DFT results

Q: What does GLLB-SC give for phenacite-type Ge$_{3}$N$_{4}$ (+2.25% uniaxial strain parallel to [1$\bar{1}$00]) (remark: doubtful)?
A: The directional harmonic mean hole mass ⟨1/m$_{h}$*⟩⁻¹ is 8.709 mₑ.

Q: What does rev-vdW-DF2 give for a 2D sheet of Pd1 Pt1 S4 (in-plane strain: +1.5%, biaxial)?
A: The directional harmonic mean hole mass ⟨1/m$_{h}$*⟩⁻¹ is 1.056 mₑ, the elastic strain energy is 4.838 meV/atom and the mean in-plane 2D stress (positive = tensile) is 1.438 N/m.

Q: What does GGA-PBEsol give for Ba3 Hf1 O9 Sn2 (space group #123) (-1% uniaxial strain parallel to [110])?
A: The directional harmonic mean hole mass ⟨1/m$_{h}$*⟩⁻¹ is 1.762 mₑ, the elastic strain energy is 1.178 meV/atom and the uniaxial stress (+ tensile, − compressive) is -2.467 GPa.

Q: What does GGA-PBEsol give for Ag2 O3 Te1 (space group #12) (-3% uniaxial strain parallel to [100]) (remark: doubtful)?
A: The directional harmonic mean hole mass ⟨1/m$_{h}$*⟩⁻¹ is 1.065 mₑ.

Task: estimate the GGA-PBE result for ScLuAl2O6 (space group P-3m1).
Answer: directional harmonic mean hole mass ⟨1/m$_{h}$*⟩⁻¹ 1.133 mₑ

Task: estimate the vdW-DF-cx result for Hf1 S6 Sn1 Zr1 (space group #156).
Answer: directional harmonic mean hole mass ⟨1/m$_{h}$*⟩⁻¹ 0.675 mₑ

Q: What does r²SCAN give for KTaO3 (space group Pm-3m) (+2.4% biaxial strain in the (111) plane, other dimensions held) (remark: doubtful)?
A: The directional harmonic mean hole mass ⟨1/m$_{h}$*⟩⁻¹ is 1.530 mₑ.

Task: estimate the PBEsol+D3(BJ) result for Al5 As3 Ga1 P3 (space group #156) (+2% biaxial strain parallel to (0001), zero out-of-plane strain).
Answer: directional harmonic mean hole mass ⟨1/m$_{h}$*⟩⁻¹ 0.271 mₑ, elastic strain energy 10.25 meV/atom and average in-plane stress (σ$_{xx}$ + σ$_{yy}$)/2 (tensile > 0) 3.762 GPa

Q: What does GGA-PBE give for Ag1 In1 Se4 Zn2 (space group #121)?
A: The directional harmonic mean hole mass ⟨1/m$_{h}$*⟩⁻¹ is 0.128 mₑ.

Q: What does r²SCAN give for Pb3 S1 Te2 (space group #139)?
A: The directional harmonic mean hole mass ⟨1/m$_{h}$*⟩⁻¹ is 0.127 mₑ.

Task: estimate the GGA-PBE result for 6H-ZnS (space group #186) (biaxial ε$_{∥}$ = -4.5%, (0001) plane).
Answer: directional harmonic mean hole mass ⟨1/m$_{h}$*⟩⁻¹ 0.432 mₑ, elastic strain energy 41.78 meV/atom and average in-plane stress (σ$_{xx}$ + σ$_{yy}$)/2 (tensile > 0) -7.460 GPa
As measured, unstrained ZnS (phase not stated) has a hole mass of 0.58 m_e.

Q: What does GGA-PBEsol give for Rb3Sb2Cl9 (space group P321) (on the lattice of Cs3Sb2Cl9)?
A: The directional harmonic mean hole mass ⟨1/m$_{h}$*⟩⁻¹ is 0.829 mₑ.

Task: estimate the r²SCAN result for Al2 In1 N3 (space group #186).
Answer: directional harmonic mean hole mass ⟨1/m$_{h}$*⟩⁻¹ 0.772 mₑ

Q: What does GGA-PBEsol give for Ga1 O3 Sc1 (space group #194) (biaxial ε$_{∥}$ = +1%, (0001) plane)?
A: The directional harmonic mean hole mass ⟨1/m$_{h}$*⟩⁻¹ is 1.047 mₑ, the elastic strain energy is 1.970 meV/atom and the average in-plane stress (σ$_{xx}$ + σ$_{yy}$)/2 (tensile > 0) is 2.920 GPa.

Q: What does r²SCAN give for ordered Ge$_{1.5}$Si$_{1.5}$N$_{4}$ (space group #146) (remark: doubtful)?
A: The directional harmonic mean hole mass ⟨1/m$_{h}$*⟩⁻¹ is 1.504 mₑ.

Task: estimate the GGA-PBEsol result for Sn3Ge3N8 (space group Pm) (+2.25% biaxial strain in the (001) plane) (remark: doubtful).
Answer: directional harmonic mean hole mass ⟨1/m$_{h}$*⟩⁻¹ 5.872 mₑ

Q: What does GGA-PBE give for ordered Sn$_{0.5}$Ge$_{0.5}$Se$_{0.5}$Te$_{0.5}$ (space group #160) (strained +1.12% in shear between [0001] and [1$\bar{1}$00]) (remark: doubtful)?
A: The directional harmonic mean hole mass ⟨1/m$_{h}$*⟩⁻¹ is 0.147 mₑ.

Q: What does LDA give for Re1 S1 Se1 (space group #2) (biaxial ε$_{∥}$ = +2%, (001) plane)?
A: The directional harmonic mean hole mass ⟨1/m$_{h}$*⟩⁻¹ is 0.752 mₑ.

Task: estimate the GGA-PBE result for O6 Pb1 Sn1 Ti2 (space group #123).
Answer: directional harmonic mean hole mass ⟨1/m$_{h}$*⟩⁻¹ 0.417 mₑ

Task: estimate the GGA-PBEsol result for BaSrHf2O6 (space group Amm2).
Answer: directional harmonic mean hole mass ⟨1/m$_{h}$*⟩⁻¹ 0.858 mₑ

Q: What does GGA-PBE give for orthorhombic ZnGeN$_{2}$ (space group #33)?
A: The directional harmonic mean hole mass ⟨1/m$_{h}$*⟩⁻¹ is 0.455 mₑ.

Task: estimate the GGA-PBEsol result for In1 O6 Sr2 V1 (space group #225) (strained +1.5% in shear between [110] and [001]).
Answer: directional harmonic mean hole mass ⟨1/m$_{h}$*⟩⁻¹ 1.171 mₑ, elastic strain energy 0.577 meV/atom and tangential stress 0.971 GPa

Q: What does GLLB-SC give for ordered Mg$_{0.25}$Zn$_{0.75}$O (space group #156) (biaxial ε$_{∥}$ = -0.8%, (0001) plane)?
A: The directional harmonic mean hole mass ⟨1/m$_{h}$*⟩⁻¹ is 0.858 mₑ.

Task: estimate the LDA result for Cd1 Pb1 S1 Te1 (space group #160).
Answer: directional harmonic mean hole mass ⟨1/m$_{h}$*⟩⁻¹ 0.723 mₑ